First-principles data

AlV3Ta2 in P6_3/mmc, hexagonal by r2SCAN -> resistivity ρ at 300 K 117.5 μΩ cm
AgLa3(1 1 0) slab in Pm-3m, cubic by r2SCAN+rVV10 -> vacuum work function 2.72 eV
Al2Zr3SiC5 in P6_3mc, hexagonal by r2SCAN+rVV10 -> hyperbolic bandwidth 0.68 eV, CIELAB chroma 5, L* 62, CIE a* 3, CIELAB b* 4, smallest principal plasma frequency ħω_p 1.08 eV
2H-Ag(0001) slab by r2SCAN -> surface energy σ 0.92 J/m^2 [measured: Ag (Fm-3m): mean surface energy = 1.1 J/m² (at the melting point)]
PtNi2Sb in I4/mmm, tetragonal by r2SCAN (remark: the magnetic order is undecided) -> largest atom-resolved magnetic moment 0.52 μB, net magnetization 0.00 T, spin polarization ratio at the Fermi energy (absolute value) 0.00 %, energy of the lowest non-ferromagnetic order relative to the ferromagnetic state -3 meV per magnetic atom
Hf7ZnY8N16(10-14) slab in R-3m, rhombohedral by r2SCAN -> surface energy σ 1.35 J/m^2
AuCuTe in Pnma, orthorhombic by r2SCAN -> G-modulus 16 GPa, Young's modulus (Y) 44 GPa
Bi2BaO6 in P-31m, trigonal, temperature: 300 by Boltzmann equation in PET-MAD, on a structure that the potential relaxed and DFT didn't -> off-diagonal share of the lattice thermal conductivity at 300 K in an MLIP-based BTE calculation 3.87 %, four-phonon scattering fraction for heat-carrying phonons at 300 K (BTE, MLIP) 6.1 %, phonon mean-free-path at a normalised accumulated thermal conductivity of 0.5 at 300 K (Peierls–Boltzmann equation, ML interatomic potential) 24.4 nm, lattice contribution to the a-axis thermal conductivity at 300 K (MLFF + BTE) 5.18 W/(m·K), b-axis lattice thermal conductivity at 300 K (machine-learned interatomic potential, phonon BTE) 5.18 W/(m·K), lattice thermal conductivity along the c axis at 300 K (BTE, MLIP) 2.54 W/(m·K)
SiO4Se(0 0 1) slab in Pnma, orthorhombic by r2SCAN+rVV10 -> VBM depth below vacuum 9.28 eV
GaBCH3F3 in P-3m1, (11-20) surface by r2SCAN+D4 (remark: perhaps lowered by a distortion) -> surface energy σ 0.04 J/m^2
In16O17 in Amm2, (108) surface by r2SCAN (remark: may be polar) -> surface energy σ 0.69 J/m^2
beta-FeNaO2 by r2SCAN+U -> formation energy per atom -1.80 eV/atom [measured: formation enthalpy = -698.3 kJ/mol (orthorhombic, 298 K)]
PtCuO2 in Pmna, orthorhombic, temperature: 300, mass of: Pt, mass: 106.4 by Boltzmann equation in PET-OMat, on a structure that the potential relaxed and DFT didn't, with Pt's mass set to 106.4 -> MLIP-BTE average phonon linewidth normalized by frequency at 300 K with mass substitution on one element 1.10 %, off-diagonal share of the phonon thermal conductivity at 300 K (BTE, machine-learned force field, mass of one atomic species changed) 0.64 %, 4ph share of the total scattering rate of heat-carrying phonons at 300 K (phonon BTE with an ML potential, mass substitution on one element) 12.2 %, Λ50 at 300 K (phonon BTE, MLIP, mass of one element changed) 80.3 nm
MgAs2Te4 in R-3m, rhombohedral, carriers: holes, per-atom: 0.05 by r2SCAN -> r2SCAN superconducting transition temperature at a doping of 0.05 holes per atom 0.0 K, Tc (anisotropic, r2SCAN, 0.05 holes/atom) 0.0 K, electron-phonon coupling strength calculated with r2SCAN at a hole concentration of 0.05 per atom 0.28, logarithmic average phonon frequency ω_log at 0.05 holes per atom in r2SCAN 8.7 meV
Sn3La5O in P6_3/mcm, hexagonal by r2SCAN+rVV10 -> incompressibility 63 GPa
CdGaAsSe in R3m by r2SCAN+rVV10 -> average volume per atom 25.1 Å3/atom